orthorhombic Au3SiY2 (No. 25), +1.5% equibiaxial strain in (100), other strain components zero by MACE-MPA-0 (machine-learned potential) -> energy relative to the unstrained structure 8.039 meV/atom, direction-averaged in-plane stress σ_ip (positive for tension) 3.880 GPa
C6H5N3OS (P21), at 6 GPa by ωB97X -> theoretical VBM–CBM gap 7.81 eV